Q: What does HSE06 give for MgZnSiS$_4$ (space group Imma) (remark: doubtful: it includes the strain energy of another functional's geometry)?
A: The alloy formation enthalpy from the Fd-3m parent compounds Mg$_2$SiS$_4$ and Zn$_2$SiS$_4$ is 1.918 meV per atom.